Calculations on ZrVSi$_{2}$ (space group R$\bar{3}$m, rhombohedral) with PBE yield an elastic stiffness constant C$_{44}$ of 82.03 GPa, a Drude ħω_p (rms average over x, y and z) of 3.828 eV, a free-carrier plasma energy in the ab plane of 3.983 eV, a c-axis unscreened plasma energy of 3.499 eV, a (ρλ)_avg over directions of 11.77 10⁻¹⁶ Ω m² and a ρλ perpendicular to the c-axis of 10.65 10⁻¹⁶ Ω m². Calculations on In$_{2}$GaAlSb$_{4}$ (space group R3m, rhombohedral) with PET-MAD-S 1.6 (machine-learned potential) yield an elastic stiffness constant C$_{44}$ of 20.90 GPa, an isotropic Poisson ratio (VRH) of 0.282, an empirically estimated Vickers hardness of 3.476 GPa, an isotropic aggregate V$_{P}$ of 3.794 km/s, a transverse wave speed c$_{T}$ in a polycrystalline solid of 2.091 km/s and a Θ$_{D}$ (elastic) of 218.4 K.